DFT results

1. Mg4HgS5 (R3m), hole-type charge carriers: r2SCAN + SOC thermopower at 900 K for a doping level of 1e+18 cm⁻³ 659 μV/K, thermopower at 900 K for a doping level of 1e+19 cm⁻³ 460 μV/K, thermopower at 900 K for a doping level of 1e+20 cm⁻³ 262 μV/K, thermopower at 900 K for a doping level of 1e+21 cm⁻³ 72 μV/K
2. Sn6SiO8 (F-43m), hole-type charge carriers: HSE06 + SOC thermopower at 900 K for a doping level of 1e+18 cm⁻³ 769 μV/K, thermopower at 900 K for a doping level of 1e+19 cm⁻³ 570 μV/K, thermopower at 900 K for a doping level of 1e+20 cm⁻³ 371 μV/K, thermopower at 900 K for a doping level of 1e+21 cm⁻³ 170 μV/K